Relaxed structures from a DFT study of a free-standing (111) film of 6 cation layers cut from polar orthorhombic (Pca21) ZrO2; polar axis c, 1×2 cell, with 2 × (OH⁻ added on the positive face and H⁺ added on the negative face), doped with 1 Si for Zr per 92 Å² cell

They can include metastable forms, forms that only their symmetry keeps from distorting, and reference structures, such as a clean host or a free molecule. Many lattices were held, and may come from another functional. Learned potentials proposed many of the starting structures, and made any amorphous part.

A film (4 H, 98 O, 1 Si and 47 Zr atoms), relaxed in r2SCAN+rVV10:
150
Lattice="7.1749 0 0 7.1432 12.7555 0 0 0 33" pbc="T T F"
H 9.255 11.603 7.013
H 8.641 3.844 7.096
O 8.097 3.377 7.739
O 9.172 11.081 7.815
O 4.659 6.442 8.242
O 8.895 5.875 8.324
O 12.303 12.078 8.261
O 0.509 0.487 8.393
O 3.761 2.726 8.506
O 7.23 8.873 8.452
O 10.566 8.92 9.044
Zr 7.135 11.338 8.965
Zr 1.781 1.863 9.147
Zr 3.57 4.95 9.086
Zr 5.287 1.33 9.249
Zr 8.835 7.748 9.235
Zr 5.462 8.031 9.192
Zr 10.794 11.055 9.266
Zr 7.377 4.643 9.409
O 6.808 2.663 9.685
O 3.349 0.36 9.754
O 7.03 6.66 9.894
O 12.709 10.113 9.957
O 9.187 3.809 10.137
O 5.227 4.675 10.18
O 8.611 11.033 10.267
O 10.024 6.454 10.513
O 13.407 12.732 10.529
O 1.6 1.461 11.204
O 4.592 2.087 11.167
O 5.224 7.799 11.229
O 8.26 8.436 11.194
O 10.849 11.053 11.441
O 7.39 4.72 11.59
Zr 3.481 0.475 11.94
Zr 5.489 3.711 12.032
Zr 7.114 6.847 12.046
Zr 12.449 9.785 12.12
Zr 8.971 10.133 12.103
Zr 8.944 3.422 12.242
Zr 7.205 0.279 12.294
O 3.437 4.526 12.389
Zr 10.839 6.626 12.38
O 6.933 10.902 12.427
O 10.552 8.717 12.729
O 7.087 2.382 12.849
O 5.535 5.749 12.916
O 9.075 12.179 12.94
O 5.155 0.239 13.097
O 6.413 8.401 13.336
O 2.815 2.008 13.368
O 8.702 6.544 13.407
O 5.192 3.387 14.11
O 11.772 10.458 14.074
O 8.761 9.822 14.177
O 8.235 4.316 14.35
O 7.279 0.282 14.492
O 3.878 6.814 14.479
Zr 10.633 8.821 14.893
Zr 7.085 2.516 14.972
Si 8.398 5.878 15.043
Zr 12.555 12.094 15.008
Zr 5.119 5.312 15.081
Zr 8.841 11.77 15.115
Zr 3.644 2.225 15.218
Zr 7.16 8.689 15.185
O 3.401 0.087 15.292
O 6.852 6.49 15.273
O 8.973 7.617 15.712
O 6.961 10.698 15.723
O 3.544 4.174 15.81
O 5.508 1.404 15.893
O 1.601 2.146 16.014
O 5.168 8.648 16.036
O 6.368 3.993 16.294
O 9.948 10.342 16.3
O 8.729 5.442 16.757
O 4.611 6.079 17.062
O 12.328 11.798 17.114
O 8.206 12.431 17.063
O 7.294 8.647 17.406
O 3.668 2.203 17.482
Zr 3.473 4.423 17.827
Zr 8.86 7.322 17.923
Zr 5.386 7.723 17.918
Zr 7.04 10.82 17.87
Zr 5.267 0.968 18.048
Zr 1.799 1.334 17.976
Zr 7.159 4.228 18.108
O 10.524 8.463 18.128
Zr 10.747 10.607 18.145
O 6.958 2.097 18.192
O 7.002 6.275 18.607
O 10.526 12.647 18.702
O 9.02 3.442 18.762
O 12.618 9.777 18.821
O 5.158 4.138 18.933
O 8.73 10.531 18.96
O 9.944 5.979 19.145
O 13.615 12.382 19.228
O 4.673 1.637 20.02
O 5.174 7.434 20.033
O 8.24 8.017 19.958
O 1.615 1.104 20.09
O 7.228 4.262 20.375
O 10.801 10.622 20.395
Zr 7.042 6.451 20.746
Zr 3.458 0.071 20.807
Zr 5.376 3.317 20.911
Zr 8.931 9.673 20.901
Zr 8.813 3.027 21.037
Zr 3.566 6.26 21.027
Zr 12.394 9.38 21.027
O 3.36 4.109 21.089
O 6.931 10.48 21.131
Zr 7.153 12.646 21.094
O 10.522 8.272 21.623
O 6.945 1.909 21.654
O 5.423 5.436 21.726
O 8.745 6.073 21.838
O 8.998 11.807 21.759
O 12.321 12.452 21.879
O 2.915 1.652 22.201
O 6.496 8.008 22.163
O 5.18 3.148 23.008
O 8.193 3.672 22.968
O 8.758 9.505 23.006
O 11.77 10.036 22.973
O 3.639 6.315 23.301
O 7.219 12.694 23.364
Zr 5.158 4.985 23.844
Zr 8.916 5.433 23.789
Zr 10.6 8.419 23.833
Zr 12.479 11.803 23.816
Zr 7.021 2.055 23.858
Zr 8.73 11.334 23.865
Zr 3.42 1.959 24.1
O 6.888 6.016 24.13
Zr 6.995 8.315 24.074
O 10.451 12.386 24.159
O 5.285 1.07 24.602
O 3.283 4.11 24.574
O 8.865 7.436 24.59
O 6.855 10.457 24.58
O 1.559 1.736 24.844
O 5.135 8.065 24.817
O 6.267 3.614 25.215
O 9.852 9.964 25.216
H 6.763 3.908 25.982
H 10.345 10.25 25.987

A film (4 H, 98 O, 1 Si and 47 Zr atoms), relaxed in r2SCAN+rVV10:
150
Lattice="7.1749 0 0 7.1432 12.7555 0 0 0 33" pbc="T T F"
H 9.264 10.59 7.005
H 8.548 3.704 7.108
O 8.014 3.275 7.785
O 9.151 11.116 7.802
O 4.671 6.429 8.194
O 8.887 5.831 8.31
O 12.354 12.009 8.323
O 7.229 8.915 8.374
O 3.793 2.763 8.52
O 0.304 0.47 8.697
O 10.588 8.948 8.95
Zr 7.161 11.16 8.893
Zr 3.575 4.89 9.041
Zr 5.449 8.014 9.149
Zr 1.764 1.82 9.224
Zr 8.868 7.717 9.212
Zr 5.315 1.306 9.324
Zr 10.815 11.072 9.281
Zr 7.348 4.64 9.421
O 3.306 0.368 9.687
O 6.733 2.701 9.824
O 7.036 6.697 9.847
O 12.765 10.113 9.992
O 9.167 3.782 10.111
O 5.204 4.759 10.192
O 8.53 11.104 10.286
O 10.073 6.488 10.432
O 5.729 0.158 10.949
O 8.309 8.484 11.106
O 4.346 2.257 11.211
O 5.21 7.851 11.186
O 1.584 1.388 11.252
O 10.844 11.024 11.419
O 7.388 4.761 11.563
Zr 3.609 0.488 11.981
Zr 5.441 3.762 12.025
Zr 7.102 6.881 12.006
Zr 12.486 9.828 12.131
Zr 8.988 10.15 12.113
Zr 8.933 3.371 12.216
Zr 10.824 6.685 12.313
Zr 7.217 0.277 12.404
O 3.376 4.596 12.406
O 6.949 10.937 12.451
O 6.946 2.363 12.753
O 10.684 8.805 12.835
O 5.519 5.822 12.924
O 9.146 12.14 12.944
O 8.784 6.683 13.102
O 6.404 8.45 13.327
O 2.818 1.992 13.384
O 5.047 0.201 13.505
O 8.236 4.097 14.112
O 8.751 9.78 14.138
O 5.183 3.478 14.15
O 11.731 10.72 14.361
O 0.28 0.457 14.45
O 10.879 6.698 14.51
Zr 7.041 2.474 14.911
Zr 9.005 5.754 15.024
Zr 10.662 8.926 14.972
Zr 5.275 5.401 15.106
Zr 8.686 11.73 15.097
Si 11.91 12.258 15.078
Zr 3.596 2.333 15.2
O 6.98 6.493 15.241
Zr 7.201 8.633 15.221
O 3.252 0.152 15.386
O 3.396 4.349 15.731
O 5.406 1.309 15.768
O 7.105 10.584 15.811
O 9.073 7.811 15.896
O 1.579 2.295 16.05
O 5.174 8.557 16.014
O 6.374 4.003 16.305
O 9.921 10.392 16.311
O 12.293 11.845 16.767
O 8.752 5.456 17.116
O 4.646 6.081 17.065
O 8.147 12.496 17.066
O 3.708 2.312 17.429
O 7.23 8.608 17.48
Zr 7.033 10.833 17.832
Zr 5.28 0.985 17.939
Zr 1.806 1.379 17.924
Zr 3.467 4.477 17.878
Zr 5.363 7.739 17.986
Zr 8.833 7.382 18.055
Zr 10.721 10.638 18.117
O 6.943 2.126 18.159
Zr 7.171 4.261 18.159
O 10.526 8.504 18.196
O 10.562 12.686 18.614
O 6.952 6.302 18.713
O 9.039 3.437 18.832
O 12.584 9.851 18.769
O 8.718 10.548 18.94
O 5.154 4.19 18.972
O 10.04 6.039 19.232
O 13.504 12.388 19.156
O 1.593 1.089 20.042
O 4.656 1.675 19.972
O 8.236 8.051 20.026
O 5.181 7.515 20.099
O 7.223 4.281 20.407
O 10.789 10.672 20.382
Zr 3.46 0.107 20.754
Zr 7.022 6.484 20.819
Zr 5.353 3.331 20.912
Zr 8.938 9.73 20.921
Zr 8.814 3.034 21.034
Zr 12.376 9.439 21.049
Zr 7.128 12.671 21.037
O 3.35 4.138 21.14
Zr 3.574 6.302 21.101
O 6.922 10.521 21.101
O 6.941 1.928 21.633
O 10.508 8.321 21.662
O 8.986 11.847 21.736
O 5.417 5.464 21.768
O 12.306 12.484 21.848
O 8.742 6.113 21.887
O 2.913 1.664 22.173
O 6.478 8.064 22.212
O 5.177 3.162 23.016
O 8.189 3.694 22.982
O 8.742 9.558 23.019
O 11.753 10.084 22.978
O 7.2 12.727 23.313
O 3.638 6.351 23.372
Zr 7.018 2.076 23.842
Zr 8.9 5.459 23.822
Zr 12.476 11.846 23.799
Zr 5.149 4.991 23.875
Zr 10.582 8.466 23.868
Zr 8.718 11.395 23.856
Zr 3.413 1.971 24.083
Zr 6.983 8.369 24.112
O 10.449 12.427 24.144
O 6.871 6.043 24.166
O 5.283 1.094 24.598
O 3.274 4.115 24.588
O 8.848 7.48 24.617
O 6.844 10.52 24.584
O 1.553 1.724 24.826
O 5.121 8.147 24.854
O 6.271 3.622 25.225
O 9.828 10.025 25.226
H 6.767 3.908 25.995
H 10.326 10.321 25.991

A film (4 H, 98 O, 1 Si and 47 Zr atoms), relaxed in r2SCAN+rVV10:
150
Lattice="7.1749 0 0 7.1432 12.7555 0 0 0 32.8" pbc="T T F"
H 8.816 3.559 6.993
O 8.149 3.137 7.548
H 3.841 3.093 7.586
O 3.752 2.193 7.919
O 7.098 9.059 8.029
O 12.451 11.951 8.035
O 4.729 6.465 8.075
O 9.513 5.32 8.151
O 7.452 0.57 8.517
O 9.047 10.546 8.531
O 10.887 8.953 8.55
Zr 5.573 8.085 8.92
Zr 8.864 8.429 8.936
Zr 7.122 11.278 8.949
Zr 1.88 1.705 9.007
Si 3.604 5.792 9.042
Zr 5.382 1.297 9.074
Zr 7.703 4.626 9.094
Zr 11.022 11.018 9.088
O 3.331 0.26 9.442
O 6.364 3.039 9.442
O 7.308 6.732 9.396
O 12.811 10.108 9.925
O 9.146 3.531 9.957
O 10.008 6.905 10.048
O 4.497 5.041 10.187
O 5.745 0.025 10.57
O 8.058 11.576 10.662
O 8.177 8.773 10.771
O 4.318 2.188 10.889
O 5.296 7.769 10.93
O 1.584 1.31 11.03
O 7.31 4.759 11.177
O 10.735 10.963 11.186
Zr 3.531 0.425 11.72
Zr 5.352 3.745 11.663
Zr 7.116 6.826 11.667
Zr 8.867 3.282 12.008
Zr 10.838 6.562 12.002
Zr 12.431 9.725 12.031
Zr 8.916 10.222 12.044
Zr 7.176 0.178 12.087
O 3.259 4.561 12.338
O 6.944 2.309 12.454
O 10.599 8.654 12.531
O 6.763 10.932 12.635
O 5.553 5.765 12.657
O 8.77 6.652 12.767
O 9.178 12.14 12.89
O 5.05 0.319 13.034
O 6.462 8.36 13.082
O 2.769 1.958 13.166
O 5.177 3.41 13.845
O 8.118 4.099 13.867
O 11.641 10.468 13.906
O 8.761 9.762 14.015
O 10.881 6.65 14.225
O 7.293 0.309 14.273
Zr 7.028 2.445 14.656
Zr 10.63 8.794 14.715
Zr 5.28 5.324 14.829
Zr 8.998 5.697 14.751
Zr 12.564 12.069 14.812
Zr 3.617 2.22 14.983
O 6.966 6.478 14.997
Zr 7.174 8.595 15.009
Zr 8.854 11.761 14.979
O 3.368 0.131 15.219
O 3.391 4.289 15.477
O 6.958 10.663 15.551
O 5.493 1.402 15.681
O 9.049 7.746 15.652
O 1.555 2.208 15.802
O 5.164 8.543 15.783
O 6.38 3.986 16.056
O 9.98 10.356 16.117
O 4.645 6.054 16.809
O 8.756 5.427 16.859
O 12.331 11.803 16.916
O 8.159 12.458 16.883
O 3.674 2.287 17.235
O 7.236 8.618 17.237
Zr 3.463 4.45 17.63
Zr 1.795 1.373 17.749
Zr 7.018 10.82 17.683
Zr 5.259 0.986 17.83
Zr 8.838 7.348 17.827
Zr 5.357 7.701 17.761
Zr 7.158 4.237 17.925
O 6.948 2.121 18.004
O 10.534 8.475 17.97
Zr 10.743 10.624 17.968
O 6.959 6.289 18.475
O 10.518 12.684 18.481
O 9.033 3.438 18.611
O 12.604 9.787 18.628
O 5.148 4.166 18.747
O 8.723 10.527 18.763
O 10.039 6.017 18.998
O 13.579 12.398 19.034
O 4.652 1.667 19.806
O 8.243 8.027 19.803
O 1.601 1.107 19.881
O 5.178 7.47 19.882
O 7.222 4.277 20.192
O 10.796 10.653 20.207
Zr 3.449 0.098 20.602
Zr 7.027 6.463 20.598
Zr 5.362 3.335 20.719
Zr 8.933 9.704 20.73
Zr 8.81 3.036 20.843
O 3.355 4.126 20.932
Zr 3.572 6.281 20.88
Zr 12.387 9.405 20.854
O 6.928 10.499 20.934
Zr 7.144 12.668 20.89
O 6.937 1.928 21.457
O 10.514 8.299 21.457
O 5.421 5.449 21.563
O 8.991 11.827 21.566
O 8.743 6.094 21.674
O 12.309 12.479 21.684
O 2.905 1.662 22.004
O 6.488 8.036 22
O 5.174 3.158 22.824
O 8.186 3.69 22.787
O 8.749 9.533 22.83
O 11.762 10.063 22.792
O 3.638 6.335 23.155
O 7.209 12.716 23.161
Zr 8.906 5.448 23.621
Zr 12.474 11.829 23.624
Zr 7.017 2.072 23.665
Zr 5.151 4.988 23.677
Zr 10.591 8.445 23.666
Zr 8.722 11.366 23.68
Zr 3.414 1.97 23.906
Zr 6.988 8.345 23.907
O 6.878 6.032 23.962
O 10.446 12.411 23.968
O 5.281 1.087 24.418
O 3.276 4.115 24.4
O 8.855 7.461 24.418
O 6.849 10.491 24.4
O 1.553 1.74 24.65
O 5.128 8.109 24.649
O 6.265 3.621 25.038
O 9.84 9.997 25.039
H 6.764 3.912 25.805
H 10.338 10.288 25.807

A film (4 H, 98 O, 1 Si and 47 Zr atoms), relaxed in r2SCAN+rVV10:
150
Lattice="7.1749 0 0 7.1432 12.7555 0 0 0 33" pbc="T T F"
H 8.632 6.32 7.023
H 8.104 3.969 7.533
O 9.023 3.683 7.604
O 9.219 6.499 7.761
O 4.785 6.058 8.059
O 7.115 8.429 8.136
O 12.452 12.125 8.134
O 3.902 2.692 8.449
O 0.445 0.755 8.506
O 10.95 8.901 8.641
O 8.986 10.458 8.656
Zr 3.231 4.958 8.783
Zr 5.451 7.703 8.915
Zr 8.933 8.246 8.981
Zr 5.367 1.422 9.09
Zr 1.983 2.037 9.094
O 6.681 3.266 9.089
Zr 11.059 11.009 9.134
Zr 7.196 11.548 9.101
O 3.372 0.338 9.565
O 6.997 6.183 9.728
Si 6.442 4.647 9.896
O 12.889 10.212 9.943
O 2.13 3.804 10.19
O 10.006 6.617 10.155
O 4.851 4.749 10.331
O 6.035 0.111 10.53
O 8.241 11.674 10.778
O 8.178 8.592 10.907
O 4.584 2.107 11.01
O 5.27 7.76 11.013
O 1.594 1.477 11.137
O 10.766 10.941 11.24
O 7.043 4.432 11.452
Zr 3.488 0.417 11.774
Zr 7.053 6.798 11.897
Zr 12.446 9.72 12.017
Zr 10.787 6.59 12.06
Zr 8.884 10.163 12.069
Zr 7.202 0.171 12.211
Zr 8.808 3.33 12.15
Zr 5.136 3.593 12.203
O 3.283 4.564 12.495
O 10.586 8.636 12.616
O 6.838 10.858 12.603
O 6.953 2.228 12.794
O 5.492 5.787 12.874
O 8.743 6.541 12.891
O 5.078 0.163 13.031
O 9.192 12.168 13.012
O 2.998 2.054 13.214
O 6.455 8.345 13.198
O 11.721 10.413 13.994
O 8.163 4.069 14.069
O 8.771 9.772 14.096
O 5.183 3.442 14.226
O 10.831 6.661 14.4
O 7.255 0.241 14.452
Zr 10.638 8.8 14.804
Zr 7.044 2.429 14.902
Zr 8.997 5.705 14.941
Zr 12.524 12.053 14.921
Zr 5.259 5.41 15.072
Zr 7.166 8.619 15.13
Zr 8.845 11.742 15.074
Zr 3.591 2.217 15.179
O 6.971 6.494 15.156
O 3.378 0.126 15.29
O 3.361 4.305 15.692
O 6.959 10.655 15.685
O 5.464 1.397 15.839
O 9.033 7.787 15.796
O 5.16 8.517 15.919
O 1.59 2.152 15.951
O 10.018 10.367 16.222
O 6.43 4.037 16.266
O 4.632 6.077 17.009
O 8.206 12.44 17.03
O 8.756 5.466 17.053
O 12.333 11.813 17.061
O 3.665 2.28 17.423
O 7.229 8.641 17.387
Zr 3.449 4.463 17.827
Zr 7.023 10.834 17.82
Zr 1.791 1.354 17.937
Zr 5.361 7.742 17.928
Zr 5.261 0.986 17.994
Zr 8.831 7.382 17.988
O 6.957 2.119 18.134
Zr 7.161 4.265 18.12
O 10.532 8.495 18.13
Zr 10.733 10.634 18.096
O 6.947 6.316 18.65
O 10.523 12.686 18.651
O 9.025 3.442 18.785
O 12.599 9.811 18.779
O 5.146 4.172 18.927
O 8.724 10.525 18.909
O 10.026 6.039 19.18
O 13.603 12.411 19.184
O 4.667 1.667 19.978
O 8.235 8.048 19.971
O 1.603 1.117 20.056
O 5.172 7.496 20.052
O 7.219 4.29 20.378
O 10.792 10.666 20.365
Zr 3.452 0.104 20.772
Zr 7.02 6.486 20.772
Zr 5.357 3.344 20.895
Zr 8.933 9.722 20.89
Zr 8.809 3.049 21.023
Zr 12.381 9.427 21.018
O 3.351 4.138 21.102
Zr 3.568 6.302 21.051
O 6.926 10.513 21.094
Zr 7.14 12.679 21.054
O 6.938 1.938 21.63
O 10.508 8.317 21.626
O 5.414 5.466 21.733
O 8.988 11.84 21.73
O 8.737 6.111 21.847
O 12.311 12.484 21.848
O 2.91 1.674 22.175
O 6.48 8.053 22.172
O 5.173 3.173 22.997
O 8.187 3.7 22.963
O 8.745 9.549 22.995
O 11.757 10.078 22.959
O 3.634 6.352 23.327
O 7.207 12.728 23.329
Zr 7.015 2.083 23.838
Zr 5.146 5.004 23.848
Zr 8.901 5.466 23.79
Zr 10.586 8.461 23.835
Zr 8.719 11.379 23.847
Zr 12.473 11.841 23.791
Zr 3.411 1.983 24.08
O 6.873 6.047 24.131
Zr 6.983 8.36 24.078
O 10.445 12.423 24.132
O 5.278 1.099 24.587
O 3.273 4.129 24.568
O 8.85 7.477 24.588
O 6.844 10.505 24.568
O 1.551 1.748 24.823
O 5.122 8.127 24.821
O 6.262 3.635 25.208
O 9.834 10.012 25.208
H 6.758 3.924 25.977
H 10.329 10.3 25.977

A film (4 H, 98 O, 1 Si and 47 Zr atoms), relaxed in r2SCAN+rVV10:
150
Lattice="7.1749 0 0 7.1432 12.7555 0 0 0 33.1" pbc="T T F"
H 9.277 11.618 7.023
H 8.941 3.699 7.259
O 8.225 3.282 7.755
O 9.149 11.268 7.909
O 3.712 2.05 8.224
O 12.309 11.958 8.272
O 4.586 6.611 8.377
O 7.238 9.004 8.393
O 7.493 0.615 8.518
O 9.317 5.745 8.476
O 10.555 8.973 9.007
Zr 7.107 11.413 9.018
Zr 1.949 1.754 9.128
Zr 5.285 1.3 9.223
Zr 5.522 8.164 9.224
Si 3.574 5.764 9.337
Zr 8.778 7.957 9.251
Zr 10.806 11.056 9.329
Zr 7.582 4.571 9.357
O 6.42 2.965 9.662
O 7.099 6.643 9.711
O 3.39 0.238 9.913
O 12.722 10.109 10.049
O 9.156 3.595 10.16
O 4.573 4.848 10.226
O 8.576 11.011 10.33
O 10.018 6.718 10.523
O 13.334 12.681 10.598
O 8.156 8.496 11.123
O 1.548 1.32 11.219
O 4.447 2.083 11.179
O 5.252 7.78 11.209
O 7.277 4.717 11.482
O 10.824 10.959 11.523
Zr 5.31 3.731 11.891
Zr 3.466 0.408 12.015
Zr 7.092 6.802 11.995
Zr 8.841 3.287 12.211
Zr 12.455 9.747 12.203
Zr 8.956 10.107 12.174
Zr 7.185 0.226 12.306
Zr 10.829 6.585 12.403
O 3.293 4.526 12.499
O 6.923 10.86 12.508
O 6.949 2.303 12.754
O 10.571 8.656 12.818
O 5.513 5.758 12.956
O 9.064 12.114 13.015
O 8.745 6.599 13.119
O 5.129 0.202 13.158
O 2.759 1.956 13.396
O 6.421 8.35 13.372
O 5.152 3.406 14.122
O 8.155 4.078 14.14
O 11.761 10.441 14.148
O 8.749 9.786 14.244
O 7.258 0.277 14.534
O 10.858 6.647 14.561
Zr 7.016 2.448 14.911
Zr 10.623 8.831 14.979
Zr 5.264 5.313 15.126
Zr 8.953 5.696 15.062
Zr 12.527 12.091 15.071
Zr 3.579 2.242 15.235
Zr 8.814 11.746 15.175
O 3.359 0.114 15.334
O 6.938 6.479 15.297
Zr 7.156 8.608 15.26
O 3.373 4.291 15.77
O 6.938 10.671 15.793
O 5.45 1.416 15.923
O 9.028 7.775 15.928
O 1.544 2.178 16.053
O 5.144 8.549 16.067
O 6.395 3.987 16.322
O 9.997 10.388 16.346
O 4.641 6.046 17.105
O 8.184 12.441 17.12
O 8.739 5.44 17.16
O 12.313 11.829 17.177
O 3.642 2.275 17.496
O 7.218 8.638 17.51
Zr 3.445 4.456 17.915
Zr 7.008 10.834 17.934
Zr 1.767 1.365 18.014
Zr 5.343 7.717 18.028
Zr 5.239 1.003 18.098
Zr 8.818 7.372 18.101
Zr 7.143 4.249 18.206
O 10.515 8.493 18.238
Zr 10.726 10.636 18.222
O 6.935 2.123 18.252
O 10.502 12.691 18.749
O 6.94 6.303 18.752
O 9.012 3.442 18.883
O 12.586 9.811 18.892
O 5.135 4.152 19.016
O 8.708 10.531 19.019
O 10.027 6.033 19.277
O 13.585 12.414 19.287
O 4.644 1.671 20.075
O 8.225 8.042 20.078
O 1.585 1.117 20.151
O 5.161 7.489 20.154
O 7.203 4.286 20.465
O 10.777 10.666 20.471
Zr 3.432 0.107 20.868
Zr 7.008 6.479 20.87
Zr 5.346 3.343 20.997
Zr 8.918 9.72 20.998
Zr 8.795 3.046 21.114
Zr 12.37 9.422 21.118
O 3.34 4.136 21.2
Zr 3.555 6.297 21.155
O 6.912 10.513 21.2
Zr 7.126 12.68 21.156
O 6.921 1.939 21.728
O 10.496 8.315 21.727
O 5.404 5.46 21.834
O 8.974 11.839 21.834
O 8.725 6.106 21.947
O 12.293 12.489 21.949
O 2.892 1.673 22.273
O 6.467 8.05 22.272
O 5.157 3.169 23.099
O 8.169 3.701 23.058
O 8.731 9.547 23.098
O 11.742 10.078 23.059
O 3.622 6.349 23.429
O 7.193 12.728 23.43
Zr 7.001 2.083 23.936
Zr 5.133 5 23.949
Zr 8.888 5.461 23.893
Zr 10.574 8.46 23.935
Zr 8.704 11.379 23.948
Zr 12.458 11.842 23.892
Zr 3.397 1.98 24.177
O 6.859 6.044 24.237
Zr 6.97 8.358 24.177
O 10.429 12.424 24.238
O 5.264 1.098 24.686
O 3.258 4.127 24.668
O 8.837 7.475 24.685
O 6.831 10.504 24.666
O 1.537 1.752 24.923
O 5.11 8.127 24.922
O 6.248 3.632 25.309
O 9.82 10.009 25.307
H 6.745 3.922 26.077
H 10.317 10.3 26.075
